Simulation summary

| formula | space group | case | method | remark | result |
|---|---|---|---|---|---|
| HfAgCuIn | F-43m, cubic | (110) surface, 6.9 Å slab | r2SCAN+SOC | doubtful: it includes the strain energy of another functional's geometry | surface formation energy 1.3 J m-2 |
| TaVSi | P4/nmm | - | DFT (PBEsol) | - | density of electronic states g(E) within roughly 0.4 eV on either side of the Fermi level 0.556 states/eV per atom |
| LuCuCoP2 | I-4m2, tetragonal | - | DFT (PBEsol) | - | elastic stiffness c33 262.2 GPa; elastic stiffness c44 95.69 GPa; Poisson's ratio from the Hill-averaged bulk and shear moduli 0.286; longitudinal wave velocity of the polycrystalline aggregate 5.508 km s⁻¹; transverse elastic wave velocity in the polycrystal 3.017 km s⁻¹; elastic-constant Debye temperature TD 420.6 K |
| Mo2Al | P-3m1, trigonal | - | hybrid DFT (HSE06) | - | density of electronic states g(E) within roughly 0.4 eV on either side of the Fermi level 0.389 states/eV per atom |